Computed values

We ran rev-vdW-DF2 on the reaction MoCp(CO)2(NO)* → MoCp(CO)(NO)* + CO* on Mo(110) (remark: it probably has a faster way to split) and found that its transition-state Mo–C bond length for the bond being broken is 2.58 Å, its abs(ν_imag) at the TS, rigid slab is 97 cm-1, its net charge on the adsorbate at the saddle point (Bader partitioning) is -2.88 e and its change in forward activation energy on including zero-point energy is -0.04 eV.

We ran harmonic transition-state theory on rev-vdW-DF2 on the reaction cyclo[CH(SiCl)CHCHCHCH]* → (Cp)* + SiCl* on Si-terminated MnP-type RhSi(011) (axes b < a < c) (remark: this method missed its lab check on barriers) and found that its log10 of the forward rate constant in s⁻¹ at 200 °C is 6.1, its log10 of the forward rate constant in s⁻¹ at 300 °C is 7.3, its log10 of the forward rate constant in s⁻¹ at 400 °C is 8.2 and its 300 °C reverse rate constant per site at unit coverages, log10(k/s⁻¹) is 9.8.

When perovskite-type BaZrO3 ((001) film at +1% biaxial strain, space group Fmmm, pseudocubic axes a ≤ b) is calculated with PBEsol (remark: not checked against measurements; its symmetry isn't settled), the lattice parameter a is 4.220 Å, the b-axis length is 4.220 Å, the unit-cell edge length c is 4.152 Å, the V_cell/Z is 73.93 Å^3 and the average cation–anion–cation bond angle between linked octahedra is 173.1 degrees.

We ran PBE0-D3(BJ) on the gas-phase reaction Ti(CF3)(NMe2)3 → Ti(NMe2)3 + CF3 and found that its bond-breaking enthalpy at 298 K is 284.6 kJ/mol and its reaction entropy ΔSr (298 K, 1 bar) is 187 J/(mol K).

When a Ga atom (neighbours O at 1.76, 1.77 and 1.80 Å; nearest metal Ga at 3.07 Å; 2.54 Å from the defect) at an O vacancy (charge +2; the missing O was bonded to 1 In, 1 Ga and 1 Zn; nearest metals Zn at 1.9 Å, In at 2.2 Å, Ga at 2.5 Å, Ga at 3.2 Å and Ga at 3.3 Å) in low-density non-crystalline InGaZnO4 (mass density 4.75 g/cm³) is calculated with LAK on r2SCAN geometries (remark: such values missed their lab check; a learned potential made the glass), the ⁷¹Ga NMR quadrupolar coupling parameter C_Q is 60.1 MHz and the asymmetry parameter η of the electric field gradient tensor is 0.19.

When the gas-phase reaction MoHCp(CO)3 → MoCp(CO)3 + H is calculated with optB88-vdW//PBE0-D3(BJ) (remark: not checked against measurements), the enthalpy change for the reaction at 298 K is 279.7 kJ/mol.

We ran r2SCAN on the Σ11 (995)/(-3 -3 13)[1-10] asymmetric tilt grain boundary in diamond-cubic Si and found that its nearest-neighbor Si-Si distance is 2.29 Å.

When the gas-phase reaction GeH3(CF3) → GeH3 + CF3 is calculated with a collision-limit estimate on r2SCAN-D4//PBE0-D3(BJ) (remark: not checked against measurements), the upper bound on log10(k∞/s⁻¹) at 200 °C is -13.8, the upper bound on log10(k∞/s⁻¹) at 300 °C is -8.2 and the upper bound on log10(k∞/s⁻¹) at 400 °C is -4.3.

When SiFI⁻(g) → SiF(g) + I⁻(g) is calculated with ωB97M-V//ωB97X-D3(BJ) (remark: not checked against measurements), the ΔE of dissociation at 0 K is 1.23 eV.

When the reaction O-H* + MoO2Cl2 → O-MoO2Cl* + HCl (first ligand exchange) on hydroxylated anatase TiO2(001), with 4.7 terminal OH per nm² (1.28 nm² cell) is calculated with r2SCAN+rVV10, the interatomic distance of the newly created Mo-O bond in the reaction product is 1.86 Å.

We ran rev-vdW-DF2//r2SCAN+rVV10 on SiH2Cl2 adsorbed on fluorinated bixbyite In2O3(111), with 3.4 bridging F per nm² (coverage 0.56 per nm², intact) (remark: not checked against measurements; partly dissociated, with a bond stretched by over 18%; at best metastable, as a reacted form is lower in r2SCAN+rVV10; a bond of the surface opens) and found that its adsorption energy E_ads (negative = exothermic) is -1.12 eV.

When aluminum- and titanium-doped Pca2_1 HfO2 with the two dopants on 6.25% and 3.12% of the cation sites respectively and 1.56% of the O sites vacant for charge compensation (0 GPa, Hf29Al2TiO63 quasirandom supercell, single configuration) is calculated with PBEsol (remark: not checked against measurements), the mean optical dielectric constant is 5.09.

When I in place of one Si atom in the top plane of the Si-terminated IrSi(011) surface (axes b < a < c) is calculated with rev-vdW-DF2, the height h of I above the top atoms of the bare surface is 0.74 Å, the off-center displacement of I is 0.75 Å, the shortest I–Ir distance is 2.75 Å, the shortest I–Si distance is 3.11 Å, the Bader charge on I is 0.11 e and the maximum relaxation distance of any host atom is 0.16 Å.

We ran r2SCAN+rVV10 on the reaction Ru(chd)(CO)3 → Ru(chd)(CO)2* + CO (Ru(chd)(CO)3 = tricarbonyl(1,3-cyclohexadiene)ruthenium) at a full inhibitor layer of acetic acid (bound by AcOH + OH* → C2H3O2* + H2O; 3.4 per nm²), less one molecule per cell, on a-SiO2 (4.1 OH/nm²) (slab cell with a surface area of 1.45 nm²) (remark: one patch of a glass that a learned potential made; the slab has a lower form) and found that its Bader charge of the reacting O atom at the transition state is -1.67 e, its Bader charge of the reacting Ru atom at the transition state is 0.80 e and its Bader charge of the reacting C atom at the transition state is 1.19 e.

We ran r2SCAN+rVV10 on tetragonal (P4mm) PbTiO3(001) sandwiched between short-circuited Pt(001) electrodes (17 cation planes thick, ending in PbO, fcc Pt strained to fit the film, abrupt single-domain model, with Sr in place of all the outermost cations at its top interface, polarized away from the top interface) (remark: not checked against measurements) and found that its film-center-to-bulk ratio of out-of-plane polarization is 91 %.

When an O atom (bonded to 1 In and 2 Zn; 2.94 Å from the defect) at interstitial H (charge +1; as a hydroxyl; nearest metals In at 2.6 Å, Zn at 2.6 Å, In at 2.7 Å, In at 2.9 Å and In at 3.0 Å) in amorphous In-Zn oxide (In:Zn = 1:1) is calculated with LAK on r2SCAN geometries (remark: such values missed their lab check; a learned potential made the glass; includes a lasting rearrangement of the glass), the ¹⁷O quadrupole coupling constant (C_Q) is 4.30 MHz.